DFT results

Al1 In1 N4 Sc2 (space group R3m), C-on-N substitution (next to 3 Al and 3 In), 1 in 16; r²SCAN+rVV10 (remark: doubtful: the moment doesn't fit the electron count, so bands are partly filled on this k-mesh); total spin magnetic moment of the cell 0.792 μB; maximum atom-resolved spin moment 0.311 μB
F6 In1 Li1 Rb2 (space group Fm-3m), neutral In vacancy, 40-atom cell; PBEsol; total spin magnetic moment of the cell 3 μB; maximum atom-resolved spin moment 0.352 μB
Hf2 S4 Se2 Sn1 (space group P3m1), As-on-S substitution (site 4 of 4), 1 in 16; rVV10 (remark: doubtful: the moment doesn't fit the electron count, so bands are partly filled on this k-mesh); total spin magnetic moment of the cell 0.750 μB; maximum atom-resolved spin moment 0.179 μB
AlSiCN (space group P3m1), Bi substituting for Si, 1 in 18; PBEsol; total spin magnetic moment of the cell 0.978 μB; maximum atom-resolved spin moment 0.173 μB
Se (space group P212121), neutral interstitial Li, 32-atom cell; rVV10; total spin magnetic moment of the cell 0.926 μB; maximum atom-resolved spin moment 0.157 μB
Cr2 Pd1 Te6, neutral Te vacancy in a sheet, 36-atom cell; r²SCAN+rVV10 (remark: doubtful: the moment doesn't fit the electron count, so bands are partly filled on this k-mesh); total spin magnetic moment of the cell 21.33 μB; maximum atom-resolved spin moment 3.217 μB
Fe3 Ni4 Pt1 (space group R-3m), neutral Ni vacancy (next to 6 Fe and 6 Ni), 32-atom cell; r²SCAN (remark: doubtful); total spin magnetic moment of the cell 48.28 μB
Na2TlBiI6 (space group R3), neutral Na vacancy (site 2 of 2), 30-atom cell; PBEsol (remark: doubtful: the moment doesn't fit the electron count, so bands are partly filled on this k-mesh); total spin magnetic moment of the cell 0.555 μB; maximum atom-resolved spin moment 0.100 μB
Al7 As3 P4 (space group C2), Sn-on-P substitution (site 2 of 2), 1 in 8; mBJ; total spin magnetic moment of the cell 1 μB; maximum atom-resolved spin moment 0.264 μB
Cl5 Nb1 Rb2 Se1 (space group I4mm), W-on-Nb substitution, 1 in 4; mTASK; total spin magnetic moment of the cell 0.998 μB; maximum atom-resolved spin moment 1.213 μB
Ga1 In1 N3 Sc1 (space group P3m1), Cd-on-Sc substitution (site 2 of 2), 1 in 6; LDA (remark: doubtful); total spin magnetic moment of the cell 0.000 μB; maximum atom-resolved spin moment 0.000 μB
O3-LiCrO2, P-on-O substitution, 1 in 14; PBEsol (remark: not the ground state); total spin magnetic moment of the cell 20 μB; maximum atom-resolved spin moment 2.349 μB